DFT results

Task: estimate the r2SCAN-D4//ωB97X-D3(BJ) result for the gas-phase ion-pair formation e⁻ + Rh(iPr-amd)(CO)2 → Rh(CO)2⁻ + iPr-amd⁺ (rearranged) + e⁻ (iPr-amd: N,N'-diisopropylacetamidinato) (remark: not checked against measurements).
Answer: thermodynamic energy threshold E_thr at 0 K 7.43 eV